With SevenNet-l3i5 (machine-learned potential), we obtain for Mn6YGe6 (space group P6/mmm) an average volume per atom of 14.6 Å³ per atom. Calculations on Sn2SrO3 (space group Cmcm) with MACE-MPA-0 (machine-learned potential) yield an average volume per atom of 19.4 Å³ per atom. With r2SCAN, we obtain for an As-on-Te substitution (As_{Te}) in BaTe (space group Pm-3m) (1 out of 16) (remark: doubtful: the moment doesn't fit the electron count, so bands are partly filled on this k-mesh) a total spin moment ms of the cell of 0.778 μ_B and a largest local spin magnetic moment μ_spin of 0.401 μ_B. Calculations on a neutral Se-site vacancy (V_{Se}) in Zn3SSeTe (space group Imm2) (simulation box of 30 atoms) with PBEsol yield an average outward movement of the atoms coordinating the defect site of -0.214 Å and a displacement d_max of the most displaced host atom of 0.771 Å.